r2SCAN+rVV10 run on GeS4 in C2 finished: net moment = 0.00 μB per atom